Simulation summary

Formula, Symmetry, Case, Method, Result
Ba4HfO6, R-3c, "temperature: 300, mass of: Hf, mass: 91.2", "Boltzmann equation in r2SCAN, with Hf's mass set to 91.2", "average lattice thermal conductivity at room temperature (BTE, r2SCAN) with the atomic mass of one element changed 2.18 W/(m K); lattice thermal conductivity along the most conductive direction at room temperature (BTE, r2SCAN, atomic mass of one element changed) 2.83 W/(m K); minimum over directions of the lattice thermal conductivity κ_l at room temperature from r2SCAN Boltzmann transport with mass substitution on one element 1.86 W/(m K); lattice thermal conductivity anisotropy κ_max/κ_min at room temperature with one element's mass changed (BTE, r2SCAN) 1.52; r2SCAN BTE isotope-pure κ_ph at room temperature, averaged over directions, with one element assigned a different mass 2.19 W/(m K); r²SCAN BTE mode-averaged phonon linewidth normalized by frequency at room temperature with mass substitution on one element 3.06 %"
AlSb2Te2BrCl4, "C2/c, No. 15", -, a fit to the RPA's screening (on r2SCAN's bands), inverse screening length 1.14 Å⁻¹
Mg2GaPN4, "Pmn2_1, No. 31", -, r2SCAN+rVV10, ΔH_f -1.02 eV per atom
LaIn3S6, "P2_1/m, No. 11", -, hybrid DFT (HSE06), calculated minimum direct energy gap 2.05 eV
Pd8In2Po, "P4/mmm, No. 123", -, DFT (r2SCAN), volume 17.4 Å3/atom
NaPb4S5, "Immm, No. 71", -, r2SCAN+rVV10, calculated energy gap 0.00 eV
Mg6Sn2Ge, "P-3m1, No. 164", (01-11) facet, DFT (r2SCAN), ionization potential 3.37 eV
MnCo5Ga2, P4/mmm, -, DFT (r2SCAN), ΔH_f -0.19 eV per atom